DFT results

At the GGA-PBEsol level, H4SnNI3 (space group R3) shows a bulk modulus of 14 GPa. At the GGA-PBEsol level, rhombohedral YMn2Cd (space group #160) (remark: doubtful) shows a density of 6.905 g/cm³, a mean distance to the nearest neighbour of 2.573 Å, a lattice constant a of 4.011 Å, a lattice constant c of 16.11 Å and a mean distance from the Cd site to its 6 nearest neighbours of 2.704 Å.